## HfO₂:Ca,W (6.25 and 6.25 cat%, respectively) in the monoclinic P21/c phase, σ = 0, single SQS configuration, Hf₂₈Ca₂W₂O₆₄
DFT (LDA) results
average clamped static dielectric constant: 18.5
ε_min^S (static, smallest principal value): 15.1
intermediate principal low-frequency dielectric constant at constant strain, ionic plus electronic: 19.5
largest principal static dielectric constant at fixed strain: 21.1

## P21/c ZrO₂ with 3.12% of the cations replaced by Zn, charge-balanced by O vacancies at 1.56% site concentration, Zr₃₁ZnO₆₃ SQS supercell, one configuration, matched to the polar phase's (001) plane at +2% biaxial strain, own lowest-energy orientation
r2SCAN+rVV10 results
remark: not checked against measurements
average clamped static dielectric constant: 19.4
low-frequency clamped dielectric constant normal to the film, long and twofold axes in-plane: 21.8
one third of the trace of the optical dielectric tensor: 4.82
ε_min^S (static, smallest principal value): 16.5
intermediate principal low-frequency dielectric constant at constant strain, ionic plus electronic: 20.0
largest principal static dielectric constant at fixed strain: 21.9

## Eu-doped, O-deficient tetragonal HfO₂ (P42/nmc) with Eu on 18.8% of cation sites and compensating vacancies on 4.69% of O sites, σ = 0, single SQS configuration, Hf₂₆Eu₆O₆₁
DFT (PBEsol) results
remark: the same calculation in r2SCAN+rVV10 missed its lab check; the tetragonal cell is distorted, and is tetragonal only on average; nearer to cubic than to tetragonal
average clamped static dielectric constant: 27.1
ε_min^S (static, smallest principal value): 25.0
intermediate principal low-frequency dielectric constant at constant strain, ionic plus electronic: 25.9
largest principal static dielectric constant at fixed strain: 30.3

## N-doped monoclinic Hf₀.₅Zr₀.₅O₂ (P21/c) with N on 3.12% of anion sites and charge-compensating vacancies on 1.56% of O sites, Hf₁₆Zr₁₆O₆₁N₂ SQS supercell, one configuration, matched to the polar phase's (111) plane at -2% biaxial strain, own lowest-energy orientation
r2SCAN+rVV10 results
remark: not checked against measurements; the monoclinic phase is strongly distorted
average clamped static dielectric constant: 21.5
static permittivity normal to the film at fixed strain, with its long axis at about 55° to the film's normal, its twofold axis at about 55° to the film's normal and the normal within its acute angle: 20.5
one third of the trace of the optical dielectric tensor: 4.81
ε_min^S (static, smallest principal value): 16.5
intermediate principal low-frequency dielectric constant at constant strain, ionic plus electronic: 21.3
largest principal static dielectric constant at fixed strain: 26.7

## anatase-type TiO₂ doped with 1 Ti-site P and 1 O-site N per 16 formula units, lowest-energy configuration found, relaxed to zero stress, space group P1, parent anatase axes with a ≤ b, single domain at 0 K and constant strain
DFT (LDA) results
remark: the same calculation in r2SCAN+rVV10 missed its lab check; the cell is polar, so this may be a frozen ferroelectric's response
mean static relative permittivity: 38.0
static dielectric tensor component εaa: 44.9
b-axis static dielectric constant: 44.8
static dielectric constant along c: 24.3